Formula; Space group; System; Theory; Result; experiment
CoCN2; P6_3/mmc; -1% (0001) biaxial strain; PET-OMAD-S (machine-learned potential); lowest zone-center optical phonon frequency (negative if imaginary) 91.21 cm^-1; -
SrSnO3; Imma; -; r2SCAN meta-GGA; "lowest zone-center optical phonon frequency (negative if imaginary) 72.40 cm^-1; mean electronic dielectric constant ε_∞ 3.967; orientationally averaged refractive index in the long-wavelength limit 1.992"; -
Pt2Al3; I4/mmm; -; DFT (PBEsol); lowest zone-center optical phonon frequency (negative if imaginary) 79.88 cm^-1; -
NbW2TiC4; Cmm2; -; DFT (PBEsol); "lowest zone-center optical phonon frequency (negative if imaginary) 153.9 cm^-1; electron-phonon coupling parameter 0.966; average distance an electron travels between collisions at 300 K 2.026 nm"; -
A15 Ti3Pt; -; -; EAM (force field); lowest zone-center optical phonon frequency (negative if imaginary) 70.00 cm^-1; -
InSiTe2S; C2; at p = 2 GPa; r2SCAN+D3(BJ); lowest zone-center optical phonon frequency (negative if imaginary) 39.31 cm^-1; -
TiSnS3Se; Pm; at 4 GPa; rVV10; lowest zone-center optical phonon frequency (negative if imaginary) 16.73 cm^-1; -
H2CdO2; Cm; +3% biaxial strain in the (001) plane; r2SCAN meta-GGA; "lowest zone-center optical phonon frequency (negative if imaginary) 68.55 cm^-1; mean electronic dielectric constant ε_∞ 3.204; orientationally averaged refractive index in the long-wavelength limit 1.790"; unstrained H2CdO2 (P-3m1): refractive index = 1.7 (at 589 nm, along c)
MgZn3S2Se2; R-3m; -; MACE-MPA-0 (machine-learned potential); lowest zone-center optical phonon frequency (negative if imaginary) 39.36 cm^-1; -
Ge2SeTe; R3m; uniaxial strain ∥ [1-100]: +3%; DFT-LDA; lowest zone-center optical phonon frequency (negative if imaginary) 57.26 cm^-1; -
InGaBAlP4; Pm; -3.6% uniaxial strain along [001]; HSE06 hybrid DFT; lowest zone-center optical phonon frequency (negative if imaginary) 68.45 cm^-1; -
KCuH2; C2/m; -; vdW-DF-cx; lowest zone-center optical phonon frequency (negative if imaginary) 69.33 cm^-1; -
tetradymite-type Bi2Te2Se; -; uniaxial strain ∥ [1-100]: -1.5%; r2SCAN+D3(BJ); lowest zone-center optical phonon frequency (negative if imaginary) 36.96 cm^-1; -
ZnGa2ZrN4; I-4; -; r2SCAN+D3(BJ); "lowest zone-center optical phonon frequency (negative if imaginary) 170.3 cm^-1; mean electronic dielectric constant ε_∞ 6.207; orientationally averaged refractive index in the long-wavelength limit 2.491; birefringence Δn (n_e − n_o) -0.047"; -
GdAgO; P4/nmm; -; r2SCAN meta-GGA; lowest zone-center optical phonon frequency (negative if imaginary) 43.21 cm^-1; -
BaSrBiSbO6; R3; -; LC-ωPBE; lowest zone-center optical phonon frequency (negative if imaginary) 53.18 cm^-1; -